r²SCAN+rVV10 gives an inhibitor layer of (dimethylamino)trimethylsilane (bound by SiMe3(NMe2) → SiC5H14N* + ½ H2) on clean (100)-oriented TiN surface (1.78 nm² surface unit cell, packing density 0.6 molecules/nm²) (remark: its electronic state is in doubt; this layer may not form) a mean C-Ti bond length to the surface of 2.21 angstrom, a mean N-Ti bond length to the surface of 2.41 angstrom, a Bader charge of the largest adsorbed moiety of a molecule, averaged over the molecules of -0.61 e and a change in cell dipole moment relative to the uninhibited surface, positive with the positive end outward of 0.04 e Å.